First-principles data

- diffusion of the pair of substitutional S and a vacancy on Al sites along the Σ3 (112)[1-10] symmetric tilt grain boundary in CsCl-type IrAl: r2SCAN (remark: not checked against measurements) segregation energy relative to the same defect in bulk IrAl (negative = favourable) -1.13 eV